PET-OMat-S (machine-learned potential) run on ordered CoNiSn0.5Si3.5 (Fmm2) finished: energy of formation = -0.32 eV per atom
rev-vdW-DF2 run on GaB3N2P2 (P-6m2) finished: energy of formation = 0.11 eV per atom
PET-OMat-S (machine-learned potential) run on V3Mn3Sn2 (P-6m2), (0001)-plane biaxial strain: +1.6% finished: energy relative to the unstrained cell = 4.305 meV/atom, mean in-plane stress, positive in tension = 2.890 GPa
PBEsol run on TaNbV2O10 (Pm), -1.2% biaxial strain in the (100) plane (remark: without LO-TO splitting) finished: top optical phonon = 1002 cm⁻¹
PBEsol run on SnGeSi4 (P3m1) finished: volume = 22.8 Å³ per atom
LDA run on MnBi2P2I2 (R-3m) finished: volume = 25.6 Å³ per atom
PBEsol run on Dion–Jacobson layered perovskite CsCa2Nb3O10 (P4/mmm) (remark: doubtful) finished: hole mass (harmonic mean over directions) = 2.250 m_e
PBE run on antiperovskite Ca3SnO (Pm-3m), (001)-plane biaxial strain: +1.5% finished: lowest optical phonon at the zone centre (negative if imaginary) = 104.0 cm⁻¹